[HSE06 on r²SCAN geometries] indium zinc oxide (amorphous, 1 In per 5 Zn), O atom (neighbours Zn at 1.98 Å (which has 3 O), Zn at 2.01 Å (4 O), In at 2.11 Å (4 O), Zn at 2.14 Å (5 O); 2.71 Å from the defect) at an O vacancy (charge +1; the missing O was bonded to 1 In and 4 Zn; nearest metals Zn at 2.0 Å, Zn at 2.0 Å, Zn at 2.0 Å, In at 2.5 Å and Zn at 2.7 Å) (remark: not checked against measurements; a learned potential made the glass; it may ionize in a larger cell; this form is never the stable one in HSE06): ¹⁷O Fermi contact term = -22.8 MHz, ¹⁷O hyperfine principal value (smallest in magnitude) = -15.4 MHz, principal value of A(¹⁷O) with the second-largest magnitude = -15.5 MHz, largest-magnitude ¹⁷O A-tensor principal component = -37.6 MHz